Calculated properties

Formula  Space group  Case  Method  Remark  Highest-frequency Γ mode without LO–TO splitting [cm-1]
Ba2Si3O8  P21, monoclinic  -  r2SCAN  without LO-TO splitting  1164
Nb6Mo5Al  Immm, orthorhombic  -  PET-OMat-S (machine-learned potential)  without LO-TO splitting  309
Ni5Co2Ag4  Cm, monoclinic  -  MACE-MPA-0 (machine-learned potential)  without LO-TO splitting  234
Cr2Fe  Cmcm, orthorhombic  -  PET-OMat-S (machine-learned potential)  without LO-TO splitting  303
Na2AuBi3ZrS8  C2/m  -  PET-OMat-S (machine-learned potential)  without LO-TO splitting  290
SnTe2  P-3m1, trigonal  -  PET-OMAD-S (machine-learned potential)  without LO-TO splitting  172
ScAlO3  P21/m  -  PBEsol  without LO-TO splitting  793
Fe2Ir4GaAl  P4/mmm, tetragonal  -  PBEsol  without LO-TO splitting  344
Ta3Mn8Zn  P3m1, trigonal  -  MACE-MPA-0 (machine-learned potential)  without LO-TO splitting  262
Ni2PdAl  P4/mmm, tetragonal  -  SevenNet-0 (machine-learned potential)  without LO-TO splitting  308
USn  R-3m, rhombohedral  ε_[0001] = +1.6%, uniaxial  r2SCAN  doubtful; without LO-TO splitting  138
CaNi2Pd2In6  Amm2, orthorhombic  -  PBEsol  without LO-TO splitting  195
EuIr2Sb2  I4/mmm, tetragonal  -  SevenNet-l3i5 (machine-learned potential)  without LO-TO splitting  192
YbFeIn2  Cmcm  -  MACE-MPA-0 (machine-learned potential)  without LO-TO splitting  162
ScCdIn2  P4/mmm, tetragonal  -  MACE-MPA-0 (machine-learned potential)  without LO-TO splitting  180
Mn6FeAlO2  Fm-3m, cubic  -  PET-OMat-S (machine-learned potential)  without LO-TO splitting  366
K2HfTaO6  P4/mmm, tetragonal  -  PBEsol  without LO-TO splitting  807
RuIr4Ni  Amm2, orthorhombic  -  SevenNet-l3i5 (machine-learned potential)  without LO-TO splitting  204
CsRbCdFeH6  P3m1, trigonal  -  PBEsol  without LO-TO splitting  1679
NbPd  P2/m, monoclinic  -  MACE-MPA-0 (machine-learned potential)  without LO-TO splitting  193
InAl5As3P3  P3m1, trigonal  -  MACE-MPA-0 (machine-learned potential)  without LO-TO splitting  423
Mn3AlTe6  Pm  -  SevenNet-0 (machine-learned potential)  without LO-TO splitting  307
Sr2MgTe3  P-3m1, trigonal  -  PBEsol  without LO-TO splitting  219
Hg2Zn5S4Se3  R3m  -  PET-OMAD-S (machine-learned potential)  without LO-TO splitting  323